Simulation summary

| Compound | System | Method | Remark | Result |
|---|---|---|---|---|
| fluorinated (111) surface of cubic bixbyite Y<sub>2</sub>O<sub>3</sub> with 3.1 bridging F atoms per nm² | surface O atom (bonded to H and 3 Y; 0.5 Å below the adsorbate-free surface's top heavy atom) beside reacted acetic acid (split into C2H3O2 (on Y) and H (on O)), adsorption density 0.52 nm⁻² | PBEsol ΔSCF on r2SCAN+rVV10 geometries | its lab check passed, but had no case like this; other products may be lower | core-level O 1s binding energy (from the vacuum level of the adsorbate-free surface, calibrated to one measured line) 536.70 eV; core-level O 1s binding-energy shift (relative to the substrate's own line) 2.48 eV |
| gaseous V(vinyl)Cl3 | name: trichloro(vinyl)vanadium | binary-encounter-Bethe (BEB) theory on G0W0 levels//ωB97X-D3(BJ) | not checked against measurements | total electron-impact ionization cross section at 70 eV 18.8 Å²; total electron-impact ionization cross section at 100 eV 18.2 Å²; total electron-impact ionization cross section at 200 eV 14.4 Å²; total electron-impact ionization cross section at 500 eV 8.40 Å²; total electron-impact ionization cross section at 1000 eV 5.09 Å² |
| dissociation of adsorbed CH<sub>3</sub>OH into adsorbed CH<sub>3</sub>O and H on I-precovered Mo(321) (6.3 I atoms per nm²) | surface cell area 1.11 nm² | rev-vdW-DF2 | this method missed its lab check on clean surfaces' barriers; the layer rearranges into a higher form than its reference, and a lower one may exist | activation barrier from the adsorbed reactant 0.39 eV; reverse activation barrier from the separately adsorbed products 1.64 eV; energy of the transition state less that on the clean surface, both relative to the gas 0.43 eV |
| O diffusing outward at the W(100) surface | 1.2 oxygen atoms per square nanometer, reaching the best surface site from the best buried site no deeper than 2.15 Å | BEEF-vdW + harmonic transition-state theory on rescaled rev-vdW-DF2 geometries and vibrations | the same calculation in rev-vdW-DF2 missed its lab check | log10 of the rate constant in s⁻¹ (200 °C) 5.8; log10 of the rate constant in s⁻¹ (300 °C) 6.9; log10 of the rate constant in s⁻¹ (400 °C) 7.7 |
| an extra Rh atom in amorphous La2O3 | mean over cells' lowest sites | DD-PBE0 on r2SCAN geometries | not checked against measurements; a learned potential made the glass | transition level above valence band (+3/+2) 1.65 eV; transition level above valence band (+2/+1) 2.29 eV; transition level above valence band (+1/-1) 3.42 eV |
| third transition state in the aqueous cleavage of the Hf-O bond of Hf(OSiH3)2(OH)-OSiH3 (a cluster model of a silicate of Hf) by HF with H3O⁺ | 3 further explicit waters, etchant at 1 mol/L, its parts already together, a path on which the metal first binds the new group; at this point: Hf-O breaks | ωB97M-V/SMD//B3LYP-D4 | - | Hf-O Wiberg bond order (bond to the leaving group) 0.09; intrinsic atomic orbital charge on the central Hf 1.78 e; intrinsic atomic orbital charge on the leaving O -0.88 e |
| gas-phase reaction HfCpCl3 → HfCpCl2 + Cl | - | a collision-limit estimate on CCSD(T)//PBE0-D3(BJ) with Lindemann falloff | not checked against measurements | log10 of an upper bound on the rate constant in s⁻¹ (300 °C, in 100 Pa of N2) -27.7 |
| a Ga dangling bond (backed by three N) near the interface of HfO2 on GaN(0001) | 0.7 Å into the GaN from interface 1, the Ga face, (0001), of GaN against HfO2, total charge 0, reaction: Ga• + H2 → Ga-H + H | r2SCAN | one path at one site in one model; not checked against measurements | reaction energy from separated reactants to separated products 1.13 eV |
| amorphous GaZnO_x (Ga/Zn = 1/1) | Ga atom (with a share of the trapped electrons; neighbours O at 1.88, 1.90 and 1.99 Å; nearest metal Zn at 2.34 Å; 4.6 Å from the defect) at interstitial H (charge -1; as a hydroxyl; nearest metals Zn at 2.5 Å, Zn at 2.6 Å, Zn at 3.0 Å, Ga at 3.0 Å and Zn at 3.2 Å) | r2SCAN | not checked against measurements; a learned potential made the glass; metals trap two of the electrons; without the cell's charged background, about 0.2 eV higher per unit of positive charge; with the core hole its sign may differ | initial-state Ga 1s binding-energy shift (relative to its element's mean in the defect-free film) -0.25 eV; initial-state Ga 1s binding-energy shift (relative to the same atom without the defect) -0.45 eV |
| amorphous InGaZnO_x (In/Ga/Zn molar ratio 1/4/1) | Ga atom (bonded to 4 O; 3.12 Å from the defect) at interstitial H (charge +1; as a hydroxyl; nearest metals Ga at 2.5 Å, Ga at 2.5 Å, Ga at 2.8 Å, Ga at 2.8 Å and In at 3.0 Å) | HSE06 on r2SCAN geometries | such values missed their lab check; a learned potential made the glass | quadrupole coupling C_Q of ⁷¹Ga 5.1 MHz |
| OH-terminated m-ZrO<sub>2</sub>(-111) (4.5 bridging OH nm⁻²) | Pt atom (bonded to 8 C) of intact adsorbed Pt(MeCp)Me3, adsorption density 0.75 nm⁻² | HSE06 ΔSCF on r2SCAN+rVV10 geometries | its lab check passed, but had no case like this; its calibration, in a metal, may not carry over; less sure for a transition metal in a compound | core-level Pt 4f7/2 binding energy (from the vacuum level of the adsorbate-free surface, calibrated to one measured line) 78.38 eV |
| gas-phase protolysis TaH3Cp2 + HCOOH → TaH3(HCOO)Cp + CpH | - | ωB97M-V//ωB97X-D3(BJ) | this method missed its lab check on activation energies; part of the path wasn't followed, so the barrier may be higher | activation enthalpy at 298 K (from separated reactants, singlet path) 152.9 kJ/mol |